Simulation summary

formula & symmetry & system & theory & remark & formation energy [eV] \\
\hline
TaNb2CN2 & #187 & neutral Nb_Ta center, under +1.5% of biaxial strain in the (0001) plane (on the ordered crystal's own axes), 24-atom cell, from the pure elements & PET-OMat-S (machine-learned potential) & - & 0.17 \\
MgPbO2 (magnesium lead oxide) & #99 & neutral v_O center, 32-atom cell, from the pure elements & SevenNet-0+D3(BJ) (machine-learned potential) & - & 2.99 \\
SiGe & #156 & neutral v_Ge center (site 4 of 4), 32-atom cell, Ge-rich & GGA-PBEsol & - & 3.18 \\
RuB2-type OsB2 & - & neutral v_Os center, 24-atom cell, Os-rich & GGA-PBE & doubtful: it includes the strain energy of another functional's geometry & 2.99 \\
Sb2Se2Te & #166 & neutral Sb_Se center, 35-atom cell, from the pure elements & PBE+D3(BJ) & - & 0.77 \\
Pt3In7 & Im-3m & neutral Pt interstitial, 40-atom cell, In-rich & LDA & doubtful: it includes the strain energy of another functional's geometry & 2.18 \\
WTaN2 (tungsten tantalum nitride) & #187 & neutral v_N center, 36-atom cell, from the pure elements & GGA-PBE & doubtful: it includes the strain energy of another functional's geometry & 1.51 \\
VSeTe & #187 & neutral Te_Se center, 24-atom cell, from the pure elements & PBE+D3(BJ) & - & 0.57 \\